Calculated properties

We ran r2SCAN meta-GGA on an O atom (bonded to 1 In and 2 Ga; 3.95 Å from the defect) at interstitial H (charge +1; as a hydroxyl; nearest metals Ga at 2.5 Å, Ga at 2.6 Å, In at 2.9 Å, In at 3.3 Å and Zn at 3.5 Å) in amorphous In-Ga-Zn-O (In:Ga:Zn = 1:3:2) (remark: such values missed their lab check; a learned potential made the glass) and found that its ¹⁷O C_Q is 5.08 MHz and its η (EFG) is 0.63.
We ran r2SCAN meta-GGA on an O vacancy with one H inside, in amorphous InGaO (cation ratio In:Ga = 3:1) (two H–In bonds (1.92 Å, 2.02 Å), first O neighbour of H at 2.69 Å, defect in the +1 charge state) (remark: a learned potential made the glass; this method's wavenumbers just missed their lab check) and found that its highest harmonic wavenumber of H is 1236 cm^-1 and its Bader atomic charge of H is -0.45 e.
When monoclinic (P21/c) ZrO2 with Y on 6.25% of the cation sites and compensating vacancies on 1.56% of the O sites (clamped to the polar phase's (001) plane at +2% biaxial strain, in its own lowest orientation, one quasi-random Zr30Y2O63 cell) is calculated with DFT-LDA (remark: not checked against measurements), the shortest pseudocubic lattice parameter is 5.132 Å, the middle pseudocubic lattice parameter is 5.135 Å and the longest pseudocubic lattice parameter is 5.325 Å.
When the reaction Mo(CO)6 → Mo(CO)5* + CO* at a full inhibitor layer of isopropanol (bound by iPrOH → C3H7O* + ½ H2; 3.9 per nm²), less one molecule per cell, on bare (110) face of molybdenum (at a gas pressure of 10 Pa, in a 1.54 nm² simulation cell) is calculated with transition-state theory on optB88-vdW//r²SCAN+rVV10 (remark: not checked against measurements; from a constrained structure, not a true saddle; the inhibitors move aside, over an unknown barrier; with estimated vibrations), the log10 of the reverse rate constant in s⁻¹ at 250 °C is 11.4 and the log10 of the reactive uptake coefficient at 250 °C is 0.0.
We ran PBEsol on r²SCAN geometries on Na incorporated on the Co sublattice in cubic CoSi<sub>2</sub> [Fm-3m, cubic] (remark: not checked against measurements) and found that its solution energy of Na relative to bulk Na and bulk Co is 5.17 eV.
When H<sub>2</sub> adsorbed on fluorinated β-Ga<sub>2</sub>O<sub>3</sub>(010) with 2.9 terminal and 8.7 bridging F per nm² (undissociated, 0.73 molecules/nm²) is calculated with r²SCAN+rVV10 (remark: the surface is metastable, as it has a lower form), the shortest adsorbate–surface H–Ga distance is 2.11 Å and the maximum adsorption-induced H–H bond length change is 0.020 Å.
When the reaction O-SiMe(OMe)2* + H2O → O-SiMe(OH)(OMe)* + MeOH (co-reactant's ligand exchange; following O-H* + SiMe(OMe)3 → O-SiMe(OMe)2* + MeOH; the grafted Si is bonded to one O of the surface) on amorphous SiO2 with 4.1 OH per nm² (1.45 nm² cell) is calculated with r²SCAN+rVV10 (remark: one patch of a glass that a learned potential made), the q<sub>B</sub>(reacting Si, TS) is 3.25 e.
When the polar dissociation of an isolated ZnBrI molecule to ZnI⁺ and Br⁻ by electron impact is calculated with PBE0-D3(BJ)//ωB97X-D3(BJ) (remark: not checked against measurements), the thermochemical reaction threshold ΔE(0 K) is 8.83 eV.
We ran r2SCAN meta-GGA on vacancy-mediated Si diffusion in cubic ZrN [Fm-3m, cubic] (substitutional on the Zr site, paired with V_Zr) and found that its Bader charge of Si in the lowest-energy configuration is 2.97 e, its Si magnetic moment in the lowest-energy configuration is 0.0 μB, its ΔV<sub>rel</sub> (ground state) is -6.2 Å3 and its shortest Si-N distance in the lowest-energy state is 1.82 Å.
When a Ga atom (bonded to 4 O; 3.26 Å from the defect) at interstitial H (charge -1; as a hydroxyl; nearest metals Zn at 2.4 Å, Zn at 2.5 Å, Ga at 2.5 Å, Ga at 2.8 Å and In at 3.2 Å) in amorphous In-Ga-Zn oxide (In:Ga:Zn = 1:1:4) is calculated with r2SCAN meta-GGA (remark: not checked against measurements; a learned potential made the glass; it may ionize in a larger cell; metals trap two of the electrons, and in HSE06 such forms are almost never as stable as charge +1; includes a lasting rearrangement of the glass; without the cell's charged background, about 0.2 eV higher per unit of positive charge; with the core hole its sign may differ), the ΔE<sub>B</sub>(Ga 1s, initial state) with respect to the pristine-film Ga average is -0.14 eV and the initial-state Ga 1s core-level binding energy shift relative to the same atom in the defect-free structure is 0.03 eV.
We ran B2GP-PLYP-D3(BJ)//ωB97X-D3(BJ) on the gas-phase dissociative ionization e⁻ + SnMe3Et → SnMe2Et⁺ + CH3 + 2 e⁻ (remark: not checked against measurements) and found that its thermochemical reaction threshold ΔE(0 K) is 9.13 eV.
We ran r²SCAN on r²SCAN+rVV10 geometries on a Cl atom (bonded to Hf; accepting an H bond from O) of intact adsorbed HfCp2Cl2 on Al<sub>2</sub>O<sub>3</sub> (amorphous, 7.2 surface OH per nm²) (adsorbed at a surface density of 0.90 × 10¹⁴ per cm²) (remark: one small patch, and a learned potential made the glass; the surface is metastable, as it has a lower form) and found that its atoms-in-molecules (AIM) charge on Cl in the ground state is -0.70 e, its net Bader charge of the core-ionized chlorine atom, core-hole charge included is 0.03 e and its extra electrons in the adsorbate's Bader volumes with the core hole relative to the ground state (overestimate of charge transfer) is 0.09.
When the polar dissociation of an isolated ScCl<sub>2</sub>Br molecule to ScCl<sub>2</sub>⁺ and Br⁻ by electron impact is calculated with ωB97M-V//ωB97X-D3(BJ) (remark: not checked against measurements), the thermochemical reaction threshold ΔE(0 K) is 8.28 eV.
We ran r²SCAN-D4//ωB97X-D3(BJ) on the gas-phase ion-pair formation e⁻ + Ir(hfac)(cod) → Ir(cod)⁺ + hfac⁻ + e⁻ (cod: 1,5-cyclooctadiene, hfac: hexafluoroacetylacetonato) (remark: not checked against measurements) and found that its thermochemical reaction threshold ΔE(0 K) is 7.28 eV.
When the gas-phase reaction In(NEtMe)3 + H2S → In(NEtMe)2(SH) + HNEtMe is calculated with transition-state theory on PBE0-D3(BJ)//ωB97M-V (remark: not checked against measurements; the reactants first form a complex; the barrier from the reactants' complex may be much higher), the log10(k′/s⁻¹), with k′ the pseudo-first-order rate constant at 100 Pa co-reactant and 200 °C is 5.9, the log10(k′/s⁻¹), with k′ the pseudo-first-order rate constant at 100 Pa co-reactant and 300 °C is 5.2 and the log10(k′/s⁻¹), with k′ the pseudo-first-order rate constant at 100 Pa co-reactant and 400 °C is 4.6.
When interstitial Si in cubic OsSi [Pm-3m, cubic] is calculated with LAK + defect scattering theory (remark: not checked against measurements; a host atom left its site as it relaxed; spin-orbit coupling would change it; may not be converged with the cell's size), the dilute-limit defect resistivity per at.% is 18.9 μΩ cm per at.%.
We ran r²SCAN-D4//PBE0-D3(BJ) on the gas-phase reaction SiMe3(NMe2) + NH3 → SiMe2(NH2)(NMe2) + CH4 and found that its heat of reaction at 298 K (ΔH, negative if exothermic) is -67.2 kJ mol⁻¹.
We ran DD-r²SCAN on a Pt interstitial in 4H-SiC (total magnetic moment 0 μB for q = 0 and 1 μB for q = -1) and found that its offset ΔQ of the potential energy curve minima for charge states 0 and -1 is 2.91 amu^½ Å and its maximum ionic displacement between the 0 and -1 charge states is 0.32 Å.
We ran HSE06-D3(BJ)//r²SCAN+rVV10 on the reaction N-H* + SiMe2(NMe2)2 → N-SiMe2(NMe2)* + HNMe2 (SiMe2(NMe2)2 = bis(dimethylamino)dimethylsilane) on NH<sub>2</sub>/NH-terminated amorphous Si<sub>3</sub>N<sub>4</sub> (4.3 NH<sub>2</sub>/nm², 4.3 NH/nm²) (1.16 nm² periodic slab model) (remark: not checked against measurements; its edge-sharing tetrahedra may be unusually reactive; one patch of a glass that a learned potential made; the slab has a lower form) and found that its E(adsorbed products) − E(separated reactants) is -1.10 eV, its ΔE, separated reactants → separated products is -0.62 eV and its ΔE<sub>des</sub> (gaseous product) is 0.48 eV.
We ran harmonic transition-state theory on r²SCAN+rVV10//rev-vdW-DF2 on Ta(CH<sub>3</sub>)<sub>2</sub>Cl<sub>2</sub>* → Ta(CH<sub>3</sub>)<sub>2</sub>Cl* + Cl* on the Si-terminated TaSi<sub>2</sub>(10-12) surface (remark: the same calculation in rev-vdW-DF2 missed its lab check on barriers; the surface itself rearranges) and found that its base-10 logarithm of the forward reaction rate constant in s⁻¹ at 200 °C is 6.6, its base-10 logarithm of the forward reaction rate constant in s⁻¹ at 300 °C is 7.6, its base-10 logarithm of the forward reaction rate constant in s⁻¹ at 400 °C is 8.3 and its base-10 logarithm of the per-site reverse rate constant in s⁻¹ at 300 °C and unit coverages is 0.4.
When β-Ga2O3 (C2/m) with Nb on 2.5% of the Ga sites (9.5×10²⁰ cm⁻³) (periodic array of neutral dopants, site beside 6 O, at the undoped r2SCAN lattice, site symmetry m, no spin-orbit coupling) is calculated with r2SCAN meta-GGA (remark: not checked against measurements; dopant states pin the Fermi level, so the carrier count is an estimate), the Fermi level relative to the conduction band minimum in the rigid-band model of the undoped host with the same number of electrons is 0.754 eV and the g(E<sub>F</sub>) of the undoped host in the rigid-band model at equal electron concentration is 1.2e+21 per eV per cm³.
When the reaction O-H* + HfCp2Cl2 → O-Hf(C5H5)2Cl* + HCl (HfCp2Cl2 = dichlorobis(cyclopentadienyl)hafnium) at a full inhibitor layer of acetylacetone (enol) (bound by Hacac + OH* → C5H7O2* + H2O; 3.3 per nm²), less one molecule per cell, on amorphous HfO2 with 6.7 OH per nm² (1.19 nm² cell) is calculated with ωB97M-V//r²SCAN+rVV10 (remark: not checked against measurements; a higher saddle may lie on the way; from a constrained structure, not a true saddle; one patch of a glass that a learned potential made; the true top may be higher), the transition-state energy referenced to the reactants at infinite separation is 2.43 eV, the activation barrier from the adsorbed state is 3.21 eV and the ΔE<sub>TS</sub>, inhibited minus uninhibited surface, each at its best site is 3.04 eV.
We ran PBE0-D3(BJ)//ωB97X-D3(BJ) on the gas-phase dissociative ionization e⁻ + Zr(MeCp)Me → Zr(MeCp)⁺ + CH3 + 2 e⁻ (remark: not checked against measurements) and found that its thermochemical reaction threshold ΔE(0 K) is 8.31 eV.
When the reaction NH3* + Br* → NH2* + HBr* on Si-terminated C54-TiSi2(111) is calculated with rev-vdW-DF2 (remark: this method missed its lab check), the activation energy relative to the separately adsorbed reactants is 1.14 eV.